Calculated properties

N8 O6 P6 Ra3 (space group P3̄) | DFT-r2SCAN | average Bader volume per Ra atom 27.2 Å^3 | average Bader volume per P atom 3.3 Å^3 | average Bader volume per O atom 15.4 Å^3 | average Bader volume per N atom 15.2 Å^3
Cu2 F8 Tl1 Y1 (space group I422) | r²SCAN shifted to the HSE06 gap | long-wavelength refractive index 1.61 | clamped-ion dielectric permittivity ε(∞) 2.61 | index of refraction at 589 nm 1.63 | long-wavelength Δn 0.018 | optical birefringence at 589 nm 0.021 | Abbe number V_d 40
YBi2InO6 (space group P21/c) | DFT-r2SCAN | ΔE_hull 57 meV atom⁻¹ | E_coh 4.85 eV/atom | crystal density 8.29 g/cc | ΔH_f (incl. SOC) -1.943 eV/atom
Ir2 Y2 Zn3 (space group C2/m) | DFT-r2SCAN | optical absorption per unit volume of a small spherical particle in water between 400 and 700 nm 20 μm²/μm³ | optical absorption per unit volume of a small spherical particle in water between 700 and 1350 nm 5.2 μm²/μm³